First-principles data

cubic K2SnBr6 (Fm-3m), +1.6% biaxial strain in the (001) plane
functional: GLLB-SC
computed band gap Eg: 2.68 eV